Gd1 O1(311) (No. 225) by r²SCAN -> work function 3.05 eV
In1 O1 Pr3(111) (No. 221) by r²SCAN -> work function 3.40 eV
Sm2Rh3Ge (R-3m), (20-25) surface by r²SCAN -> work function 3.47 eV
Al2 Zn1 Zr1(211) (No. 123) by r²SCAN -> work function 4.07 eV
K1 Pd2(331) (No. 227) by r²SCAN -> work function 2.96 eV
C15 Laves phase CeIr2(111) by GGA-PBEsol -> work function 3.26 eV
A15 Mo3Ga(210) by r²SCAN -> work function 4.47 eV
HoRh4Si2 (Pnma), (211) surface by r²SCAN -> work function 3.98 eV
Bi1 Hg1 Sb1(110) (No. 12) by r²SCAN+rVV10 -> work function 4.18 eV
Cu4 Se3 Tl1(102) (No. 123) by GGA-PBEsol -> work function 4.80 eV
Ga6 Ho1(201) (No. 125) by r²SCAN -> work function 4.25 eV
As1 Rh1 Tb1(102) (No. 62) by r²SCAN -> work function 3.09 eV
Hg1 Ir2 Tb2(11-1) (No. 15) by r²SCAN -> work function 3.58 eV
alpha-Zr(20-21) (No. 194) by r²SCAN+rVV10 -> work function 3.80 eV; vs measured: Zr (P63/mmc): work function 4 eV (polycrystal, preferred literature value)
As2 Hg1 Sn2(10-14) (No. 166) by r²SCAN+rVV10 -> work function 4.68 eV
Ge1 Sc5 Se5(001) (No. 12) by r²SCAN -> work function 4.31 eV
W2Ni3Si (P63/mmc), (21-30) surface by r²SCAN -> work function 4.57 eV
Li2 Ni3 Zn4(11-20) (No. 164), non-spin-polarized by r²SCAN -> work function 4.12 eV
C1 Pt1 Ti3(130) (No. 63) by r²SCAN -> work function 4.20 eV
Au1 Hf2(103) (No. 139) by r²SCAN -> work function 4.12 eV
Fe4Ni3 (P-1), (-211) surface by r²SCAN+rVV10 -> work function 5.00 eV
SrPdSi (P213), (201) surface by r²SCAN -> work function 3.38 eV
C3 Ti5 V1(101) (No. 12) by r²SCAN -> work function 3.73 eV
N3 Sn2 Ti5(01-12) (No. 166) by r²SCAN+rVV10 -> work function 3.49 eV